Computed values

Task: estimate the r2SCAN result for MgIr5B4 (No. 71).
Answer: net spin moment 0.0 Bohr magnetons per atom

Task: estimate the r2SCAN result for In2CrWO6 (R-3).
Answer: net spin moment 0.0 Bohr magnetons per atom

Q: What does PBE give for Zr5B4Cl (P-3m1)?
A: The net spin moment is 0.0 Bohr magnetons per atom.

Task: estimate the r2SCAN+rVV10 result for ScSn2NbO6 (No. 160).
Answer: net spin moment 0.0 Bohr magnetons per atom